Computed values

Compound  Symmetry  Case  Method  Remark  Result  lab value
HfZr3Se8  P-4m2  -  PBE  -  hole effective mass (harmonic mean over directions) 0.268 m_0  -
ordered Cd$_{0.25}$Zn$_{0.75}$Te  Cm, No. 8  at 12 gigapascals  PBE  -  hole effective mass (harmonic mean over directions) 0.213 m_0  -
Sb2O3  Pccn  -0.5% biaxial strain in the (010) plane  PBEsol  -  hole effective mass (harmonic mean over directions) 0.841 m_0; total energy per atom referenced to zero strain 0.255 meV atom⁻¹; direction-averaged in-plane stress σ$_{ip}$ (positive for tension) -0.412 GPa  -
Cs$_{3}$FBr$_{2}$  P$\bar{6}$m2, No. 187  -  PBE  doubtful  hole effective mass (harmonic mean over directions) 3.842 m_0  -
ordered In$_{0.5}$Al$_{0.5}$N  P$\bar{6}$m2, No. 187  -  LDA  -  hole effective mass (harmonic mean over directions) 0.574 m_0  -
ordered Ge$_{0.1}$Si$_{0.9}$  Cm, No. 8  -  GFN1-xTB (tight binding)  -  hole effective mass (harmonic mean over directions) 0.282 m_0  -
Ruddlesden-Popper Sr2ZrO4  I4/mmm  at 12 GPa  MS2  -  hole effective mass (harmonic mean over directions) 1.450 m_0  -
ordered In$_{0.5}$GaAl$_{0.5}$O$_{3}$  Cm, No. 8  under uniaxial strain of +1% in the [001] direction  PBE  -  hole effective mass (harmonic mean over directions) 3.008 m_0; total energy per atom referenced to zero strain 0.697 meV atom⁻¹; uniaxial stress (+ tensile, − compressive) 2.074 GPa  -
bronze-phase TiO$_{2}$  -  -  optB88-vdW  -  hole effective mass (harmonic mean over directions) 3.661 m_0  TiO2 (anatase, I41/amd): hole mass 0.8 m_e
lithium vanadium niobium oxide Li$_{2}$VNbO$_{6}$  R$\bar{3}$, No. 148  -  PBEsol  doubtful  hole effective mass (harmonic mean over directions) 0.850 m_0  -
Zr2TiGeO8  Cm  +1% biaxial strain in the (100) plane  TPSS  doubtful  hole effective mass (harmonic mean over directions) 7.838 m_0  -
InAl2P2As  P3m1  +1.12% shear strain between [1-100] and [11-20]  LAK  -  hole effective mass (harmonic mean over directions) 0.308 m_0; total energy per atom referenced to zero strain 0.448 meV atom⁻¹; τ$_{shear}$ 0.536 GPa  -
ordered InSe$_{0.5}$S$_{0.5}$  P$\bar{6}$m2, No. 187  -  rev-vdW-DF2  doubtful: the gap is so narrow that the bands may be inverted  hole effective mass (harmonic mean over directions) 0.109 m_0  -
ordered Sn$_{0.1}$Ge$_{0.1}$Si$_{0.8}$C  Pm, No. 6  strained +5.4% in shear between [001] and [010]  GLLB-SC  -  hole effective mass (harmonic mean over directions) 0.652 m_0  -
lithium bismuth oxide Li$_{3}$BiO$_{4}$  Pmn2$_{1}$, No. 31  -  LDA  -  hole effective mass (harmonic mean over directions) 1.039 m_0  -
InGaSe2  P3m1  -1.5% uniaxial strain along [11-20]  rev-vdW-DF2  -  hole effective mass (harmonic mean over directions) 0.130 m_0; total energy per atom referenced to zero strain 1.326 meV atom⁻¹; uniaxial stress (+ tensile, − compressive) -1.007 GPa  -
B$_{3}$PSb$_{2}$  P3m1, No. 156  +1% (0001) biaxial strain  PBEsol  -  hole effective mass (harmonic mean over directions) 0.227 m_0; total energy per atom referenced to zero strain 2.803 meV atom⁻¹; direction-averaged in-plane stress σ$_{ip}$ (positive for tension) 2.844 GPa  -
YBi$_{2}$O$_{4}$Cl  P4/mmm, No. 123  under uniaxial strain of +2.25% in the [001] direction  revTPSS  doubtful  hole effective mass (harmonic mean over directions) 0.950 m_0  -
TiSiC$_{2}$  P6$_{3}$mc, No. 186  -  revTPSS  -  hole effective mass (harmonic mean over directions) 0.671 m_0  -
silver iron hafnium oxide AgFeHf$_{2}$O$_{6}$  R3, No. 146  -  PBE  doubtful  hole effective mass (harmonic mean over directions) 2.642 m_0  -
calcium tin titanium oxide CaSnTi$_{2}$O$_{6}$  P4/mmm, No. 123  -  LDA  doubtful  hole effective mass (harmonic mean over directions) 0.795 m_0  -
NaOH  Pbcm, No. 57  +1.5% (010) biaxial strain  PBEsol  doubtful  hole effective mass (harmonic mean over directions) 1.346 m_0  -
sodium silver bismuth sulfide Na$_{2}$AgBi$_{3}$S$_{6}$  C2/m, No. 12  -  LDA  -  hole effective mass (harmonic mean over directions) 0.453 m_0  -
cubic perovskite PbTiO$_{3}$  -  -  PBE  -  hole effective mass (harmonic mean over directions) 0.447 m_0  -